Simulation summary

## L10 MnGa [P4/mmm, #123], +3% [110] uniaxial strain
OFR2 results
remark: not the ground state
calculated band gap: 0.0 eV

## LaRh₂Ga₂ [P4/nmm, #129]
LDA results
calculated band gap: 0.0 eV

## H₄ZnO₂F₂ [C2/m, #12]
HSE06 results
calculated band gap: 6.6 eV

## LiNaPb₂Cl₆ [R3, #146]
PBEsol results
calculated band gap: 3.8 eV

## HgAlN3O6 [R3]
SG4 results
calculated band gap: 2.5 eV

## In₂PSb [P4̄m2, #115]
HSE06 results
calculated band gap: 0.0 eV

## rhenium hexafluoride [R3̄, #148]
SCAN+rVV10 results
calculated band gap: 0.5 eV

## ZrSeTe [P3m1, #156], +2.4% equibiaxial strain in (0001)
MGGAC results
calculated band gap: 0.0 eV

## LuAlCl₆ [C2, #5]
PBEsol results
calculated band gap: 4.6 eV

## Ru₄PtNi [Pm, #6], atomic ordering with Pm symmetry
PBEsol results
calculated band gap: 0.0 eV

## B19 TiPt [Pmma]
HSE06 results
calculated band gap: 0.0 eV

## AgTlS2 [R-3m]
rMS-RPBEl results
calculated band gap: 0.0 eV
experimental value: AgTlS2 (phase not stated): band gap = 1.1 eV

## AgCu4CoSn2 [Pmm2], -1% biaxial strain in the (010) plane
optPBE-vdW results
calculated band gap: 0.0 eV

## Ta3W5 [R32]
TM results
calculated band gap: 0.0 eV

## orthorhombic zinc germanium nitride, +2.25% [100] uniaxial strain
TM results
calculated band gap: 1.8 eV
experimental value: unstrained ZnGeN2 (Pna21): band gap = 3.2 eV

## In₃Ga₄SbAs₆ [Cm, #8], +2% equibiaxial strain in (001)
rev-vdW-DF2 results
calculated band gap: 0.0 eV

## Cu₂Se₃ [Cmcm, #63], (010) biaxial strain, ε∥ = +2.4%, ε⊥ = 0
r²SCAN+rVV10 results
calculated band gap: 0.0 eV

## boron triiodide [P6₃/m, #176], under 2 GPa pressure
TASK results
calculated band gap: 3.4 eV

## Fe₆IrSi [R3̄m, #166], at the lattice parameters of Fe₆IrGa
PBEsol+DMFT results
calculated band gap: 0.0 eV

## CaRuCuSi₂ [C2, #5]
HISS results
calculated band gap: 0.0 eV

## HgZnSSe [P6₃mc, #186]
MGGAC results
calculated band gap: 1.3 eV

## Ta₅Zn₃ [I4/mcm, #140]
r2SCAN results
calculated band gap: 0.0 eV

## TaNiPt [C2/m], at 3 GPa
r2SCAN results
calculated band gap: 0.0 eV

## Nb₂MoAl [Fm3̄m, #225]
MS1 results
calculated band gap: 0.0 eV